BH<sub>3</sub>* dissociation to BH<sub>2</sub>* + H* on O/Ru(0001) with 11.8 O atoms/nm², 1.02 nm² cell by optB88-vdW//rev-vdW-DF2 (remark: the same calculation in rev-vdW-DF2 missed its lab check on clean surfaces' barriers; any barrier to entering the layer is left out) -> energy of the activated complex relative to the reactant in the gas phase -1.07 eV